Calculated properties

- one H trapped in an O vacancy in amorphous InGaZnO4, mean over 7 sites with 1 In + 1 Ga + 1 Zn around the site: HSE06 (remark: a learned potential made the glass; not checked against measurements; in r2SCAN it would probably ionise first at some sites) min. single-hop energy barrier for hydroxyl formation from H bound to metal, charge state +1 1.32 eV